Calculated properties

## BaPtIn3 (space group P4/nmm), neutral Pt vacancy, 30-atom cell
r²SCAN results
mean radial shift ⟨Δr⟩ of the defect's first neighbours (negative if inward): -0.007 angstrom
largest displacement magnitude among host-lattice atoms: 0.097 angstrom

## Pt9AgCu2 (space group P4/mmm), neutral Ag-on-Cu antisite, 48-atom cell
r²SCAN results
mean radial shift ⟨Δr⟩ of the defect's first neighbours (negative if inward): 0.047 angstrom
largest displacement magnitude among host-lattice atoms: 0.053 angstrom

## Zr5C3Sn2 (space group P-1), neutral Zr vacancy (site 2 of 3), 30-atom cell
r²SCAN results
mean radial shift ⟨Δr⟩ of the defect's first neighbours (negative if inward): 0.153 angstrom
largest displacement magnitude among host-lattice atoms: 0.156 angstrom

## monoclinic Li3RuO4 (space group P2/c, no. 13), neutral O vacancy (VO) (next to 4 Li and 2 Ru), supercell size: 32 atoms
HSE06 results
mean radial shift ⟨Δr⟩ of the defect's first neighbours (negative if inward): 0.083 angstrom
largest displacement magnitude among host-lattice atoms: 0.222 angstrom

## cubic Pd2AgZn (space group Fm-3m, no. 225), neutral Zn vacancy (VZn), supercell size: 32 atoms
r²SCAN results
mean radial shift ⟨Δr⟩ of the defect's first neighbours (negative if inward): 0.013 angstrom
largest displacement magnitude among host-lattice atoms: 0.027 angstrom

## RbMgBO3 (space group P213), neutral O vacancy, 24-atom cell
r²SCAN results
mean radial shift ⟨Δr⟩ of the defect's first neighbours (negative if inward): -0.122 angstrom
largest displacement magnitude among host-lattice atoms: 0.127 angstrom

## orthorhombic V12Al3Ge (space group Pmmm, no. 47), neutral vanadium-on-Al antisite defect (site 2 of 2), supercell size: 32 atoms
r²SCAN results
mean radial shift ⟨Δr⟩ of the defect's first neighbours (negative if inward): -0.028 angstrom
largest displacement magnitude among host-lattice atoms: 0.066 angstrom

## orthorhombic Ru6GeSi5 (space group Pmmm, no. 47), neutral Ru vacancy (VRu) (14-fold site), supercell size: 24 atoms
r²SCAN results
mean radial shift ⟨Δr⟩ of the defect's first neighbours (negative if inward): -0.030 angstrom
largest displacement magnitude among host-lattice atoms: 0.103 angstrom

## rhombohedral HfZr2V2N5 (space group R-3m, no. 166), neutral N vacancy (Vac(N)) (next to 3 V and 3 Zr), supercell size: 40 atoms
r²SCAN results
remark: doubtful
mean radial shift ⟨Δr⟩ of the defect's first neighbours (negative if inward): 0.053 angstrom
largest displacement magnitude among host-lattice atoms: 0.081 angstrom

## tetragonal TiNi2Si2 (space group I4/mmm, no. 139), neutral Ti-on-Si antisite defect (TiSi), supercell size: 25 atoms
r²SCAN results
mean radial shift ⟨Δr⟩ of the defect's first neighbours (negative if inward): 0.090 angstrom
largest displacement magnitude among host-lattice atoms: 0.120 angstrom

## trigonal LiRaFeF6 (space group P312, no. 149), neutral F vacancy (VF), supercell size: 27 atoms
r²SCAN results
mean radial shift ⟨Δr⟩ of the defect's first neighbours (negative if inward): 0.235 angstrom
largest displacement magnitude among host-lattice atoms: 0.723 angstrom

## monoclinic Ga4Al3As7 (space group C2, no. 5), neutral Ga vacancy (VGa) (site 1 of 2), supercell size: 56 atoms
r²SCAN results
mean radial shift ⟨Δr⟩ of the defect's first neighbours (negative if inward): -0.186 angstrom
largest displacement magnitude among host-lattice atoms: 0.194 angstrom

## hexagonal Ti4Ir3 (space group P6_3/m, no. 176), neutral Ir-on-Ti antisite defect (IrTi) (next to 5 Ir and 7 Ti), supercell size: 28 atoms
r²SCAN results
mean radial shift ⟨Δr⟩ of the defect's first neighbours (negative if inward): -0.037 angstrom
largest displacement magnitude among host-lattice atoms: 0.268 angstrom

## quadruple perovskite SrFe4Cu3O12 (space group Im-3), neutral Fe vacancy, 40-atom cell
r²SCAN results
mean radial shift ⟨Δr⟩ of the defect's first neighbours (negative if inward): 0.200 angstrom
largest displacement magnitude among host-lattice atoms: 0.218 angstrom

## NaGaAs (space group C2/m), neutral Na vacancy, 36-atom cell
r²SCAN results
mean radial shift ⟨Δr⟩ of the defect's first neighbours (negative if inward): 0.027 angstrom
largest displacement magnitude among host-lattice atoms: 0.132 angstrom

## trigonal K3Ta2FeO9 (space group P-3m1, no. 164), neutral O vacancy (VO) (next to 1 Fe and 1 Ta), supercell size: 30 atoms
r²SCAN results
mean radial shift ⟨Δr⟩ of the defect's first neighbours (negative if inward): 0.255 angstrom
largest displacement magnitude among host-lattice atoms: 0.313 angstrom

## CaAuZnGa2 (space group Imm2), neutral Ga vacancy (5-fold site), 25-atom cell
r²SCAN results
mean radial shift ⟨Δr⟩ of the defect's first neighbours (negative if inward): -0.154 angstrom
largest displacement magnitude among host-lattice atoms: 0.210 angstrom

## orthorhombic WMo2Ru5 (space group Fmm2, no. 42), neutral W-on-Ru antisite defect (WRu) (site 1 of 3), supercell size: 32 atoms
r²SCAN results
mean radial shift ⟨Δr⟩ of the defect's first neighbours (negative if inward): 0.027 angstrom
largest displacement magnitude among host-lattice atoms: 0.067 angstrom

## tetragonal Ti3MnRh2 (space group P4/mmm, no. 123), neutral Ti vacancy (VTi) (8-fold site), supercell size: 24 atoms
r²SCAN results
mean radial shift ⟨Δr⟩ of the defect's first neighbours (negative if inward): -0.012 angstrom
largest displacement magnitude among host-lattice atoms: 0.060 angstrom

## tetragonal Ca2Pt3ZnSi4 (space group P-4m2, no. 115), neutral Si vacancy (VSi) (site 3 of 3), supercell size: 40 atoms
r²SCAN results
mean radial shift ⟨Δr⟩ of the defect's first neighbours (negative if inward): -0.084 angstrom
largest displacement magnitude among host-lattice atoms: 0.576 angstrom

## tetragonal LaPt2Zn4 (space group P4_2/mnm, no. 136), neutral Pt-on-Zn antisite defect (PtZn), supercell size: 28 atoms
r²SCAN results
mean radial shift ⟨Δr⟩ of the defect's first neighbours (negative if inward): 0.009 angstrom
largest displacement magnitude among host-lattice atoms: 0.282 angstrom

## SrAuAs (space group P-6m2), neutral Au-on-As antisite, 24-atom cell
r²SCAN results
mean radial shift ⟨Δr⟩ of the defect's first neighbours (negative if inward): 0.141 angstrom
largest displacement magnitude among host-lattice atoms: 0.141 angstrom

## monoclinic CsTaI6 (space group C2/c, no. 15), neutral Ta vacancy (VTa), supercell size: 32 atoms
r²SCAN results
remark: doubtful: the cell, or its vacuum, may be too small for this result
mean radial shift ⟨Δr⟩ of the defect's first neighbours (negative if inward): 0.215 angstrom
largest displacement magnitude among host-lattice atoms: 1.708 angstrom

## trigonal Hg2ZnSeTe2 (space group P3m1, no. 156), neutral Se vacancy (VSe), supercell size: 24 atoms
r²SCAN results
mean radial shift ⟨Δr⟩ of the defect's first neighbours (negative if inward): -0.192 angstrom
largest displacement magnitude among host-lattice atoms: 2.478 angstrom